Calculated properties

Hf$_3$Ta$_4$N$_7$ [C2/m] was studied in PBEsol, where its lowest optical phonon at the zone centre (negative if imaginary) equals 71.34 cm⁻¹.
Within SevenNet-0 (machine-learned potential), YNiCu [Pmma] (remark: doubtful: it relaxed to a cell whose proportions differ from the given one's by over 8%) is found to have a lowest optical phonon at the zone centre (negative if imaginary) of 55.34 cm⁻¹.
Cu6InSn [P-6m2] was studied in PBEsol, where its lowest optical phonon at the zone centre (negative if imaginary) equals 83.63 cm⁻¹.
Cs$_3$H$_2$F [Immm] was studied in PET-MAD-S 1.6 (machine-learned potential), where its lowest optical phonon at the zone centre (negative if imaginary) equals 41.01 cm⁻¹.
Ni$_2$SiGe [Fm$\bar{3}$m] (at 4 GPa) was studied in r2SCAN, where its lowest optical phonon at the zone centre (negative if imaginary) equals 137.5 cm⁻¹.
MgCu$_2$TiTe$_4$ [I$\bar{4}$2m] was studied in WC, where its lowest optical phonon at the zone centre (negative if imaginary) equals 33.10 cm⁻¹.
Within HSE06, FeCo2Zn [Fm-3m] is found to have a lowest optical phonon at the zone centre (negative if imaginary) of 172.2 cm⁻¹.
Within PET-OMat-S (machine-learned potential), Pb$_6$S$_5$ [C2/m] is found to have a lowest optical phonon at the zone centre (negative if imaginary) of 19.67 cm⁻¹.
Within PET-OMat-S (machine-learned potential), NiAuSn4 [P4/mmm] is found to have a lowest optical phonon at the zone centre (negative if imaginary) of 48.07 cm⁻¹.
Within PET-OMat-S (machine-learned potential), CaLiBi [P4/nmm] is found to have a lowest optical phonon at the zone centre (negative if imaginary) of 55.72 cm⁻¹.
CsBe4Bi3 [P4/mmm] was studied in SevenNet-0 (machine-learned potential), where its lowest optical phonon at the zone centre (negative if imaginary) equals -147.4 cm⁻¹.
C$_9$H$_5$F$_3$MoO$_3$ [P1] (at 2 GPa) was studied in rVV10, where its lowest optical phonon at the zone centre (negative if imaginary) equals 54.96 cm⁻¹.
BiSb$_5$S$_2$Te$_7$ [Cm] was studied in rVV10, where its lowest optical phonon at the zone centre (negative if imaginary) equals 11.94 cm⁻¹.
CO$_2$ [P4$_2$/mnm] was studied in rVV10, where its lowest optical phonon at the zone centre (negative if imaginary) equals 98.43 cm⁻¹.
Within MACE-MPA-0+D3(BJ) (machine-learned potential), C$_3$H$_{20}$Cl$_2$N$_2$O$_5$Pt [P$\bar{1}$] (at 1.5 GPa) is found to have a lowest optical phonon at the zone centre (negative if imaginary) of -97.17 cm⁻¹.
HfTiV$_2$N$_4$ [Pmm2] was studied in PET-OMat-S (machine-learned potential), where its lowest optical phonon at the zone centre (negative if imaginary) equals -207.6 cm⁻¹.
Ta$_2$IrAl$_3$ [P6$_3$/mmc] was studied in PET-MAD-S 1.6 (machine-learned potential), where its lowest optical phonon at the zone centre (negative if imaginary) equals 65.70 cm⁻¹.
Within r2SCAN, Cs$_2$TeO$_4$ [I4/mmm] is found to have a lowest optical phonon at the zone centre (negative if imaginary) of 79.02 cm⁻¹.
NiCo$_2$CuAl$_4$ [R$\bar{3}$m] was studied in MACE-MPA-0 (machine-learned potential), where its lowest optical phonon at the zone centre (negative if imaginary) equals 109.4 cm⁻¹.
CoFePdNi [P2/m] was studied in SevenNet-0 (machine-learned potential), where its lowest optical phonon at the zone centre (negative if imaginary) equals 70.86 cm⁻¹.
Sc6MoO12 [R-3] was studied in PET-OMat-S (machine-learned potential), where its lowest optical phonon at the zone centre (negative if imaginary) equals 129.8 cm⁻¹.
Within MACE-MPA-0 (machine-learned potential), Cu$_4$Zn$_2$SiGeSe$_4$Te$_4$ [Amm2] is found to have a lowest optical phonon at the zone centre (negative if imaginary) of 40.71 cm⁻¹.
Within r2SCAN, cubic BaSi$_2$ is found to have a lowest optical phonon at the zone centre (negative if imaginary) of 58.57 cm⁻¹.
Within PBEsol, K2H2Te [C2/c] is found to have a lowest optical phonon at the zone centre (negative if imaginary) of -88.56 cm⁻¹, a mean electronic relative permittivity of 3.657 and a long-wavelength refractive index (mean over directions) of 1.912.
Within N12, MnGe$_4$Se$_5$ [I4] (remark: not the ground state) is found to have a lowest optical phonon at the zone centre (negative if imaginary) of 20.51 cm⁻¹.
ZnSnBr$_6$ [R$\bar{3}$] was studied in BLYP, where its lowest optical phonon at the zone centre (negative if imaginary) equals 21.97 cm⁻¹.
MnPt$_2$Al [Cmmm] was studied in HSE06 (remark: not the ground state), where its lowest optical phonon at the zone centre (negative if imaginary) equals 27.67 cm⁻¹.
Si [C2/m] (+3.6% (010) biaxial strain) was studied in PBEsol, where its lowest optical phonon at the zone centre (negative if imaginary) equals 89.20 cm⁻¹.
hexagonal VB$_2$ was studied in PBEsol, where its lowest optical phonon at the zone centre (negative if imaginary) equals 487.4 cm⁻¹.
Within r2SCAN+D3(BJ), Mo$_2$S$_2$SeTe [P3m1] is found to have a lowest optical phonon at the zone centre (negative if imaginary) of 28.80 cm⁻¹.
Zr$_3$Ti$_3$Sn$_2$Si [P$\bar{6}$2m] was studied in PET-OMat-S (machine-learned potential), where its lowest optical phonon at the zone centre (negative if imaginary) equals 110.5 cm⁻¹.
Within PET-OMat-S (machine-learned potential), Ta4BC [P4/mbm] is found to have a lowest optical phonon at the zone centre (negative if imaginary) of 74.74 cm⁻¹.